Calculated properties

formula	symmetry	case	theory	result
HfTiN2	Pmmn	at 4.5 GPa	r²SCAN	total density of states (TDOS) at EF 0.277 states/eV per atom
L12 Pt3In	-	+0.8% equibiaxial strain in (111)	PBEsol	total density of states (TDOS) at EF 0.811 states/eV per atom; mean magnitude of the group velocity on the Fermi surface 3.847 10⁵ m/s; strain energy 2.135 meV atom⁻¹; mean biaxial stress (tension positive) 2.714 GPa